Task: estimate the r2SCAN+SOC result for the PtTiSi2(100) surface (Pmn21) (10.0 Å film) (remark: doubtful: it includes the strain energy of another functional's geometry).
Answer: surface energy σ 1.11 J m-2